Simulation summary

compound & symmetry & case & method & result \\
\hline
InSn & P4/mmm & 3 + 3 superlattice & r2SCAN & density of states within about 0.4 eV of the Fermi level 0.466 states/eV per atom \\
CdHgOTe & I2$_{1}$2$_{1}$2$_{1}$, No. 24 & 1 + 1 superlattice & PBEsol & highest zone-centre vibration of the computed cell 397.0 cm⁻¹ \\